Computed values

CsTlF3 (Fm-3m), +2% biaxial strain in the (001) plane
functional: HSE06@PBE
theoretical band-gap energy: 2.9 eV